Within r²SCAN, Pd diffusion in the Σ9 symmetric tilt grain boundary of fcc Au with (221) boundary plane and [1-10] tilt axis (remark: this method missed its lab check) is found to have a migration energy of the Pd–vacancy pair on Au sites along [1-10] of 0.72 eV and a migration energy of the Pd–vacancy pair on Au sites along [11-4] of 0.72 eV.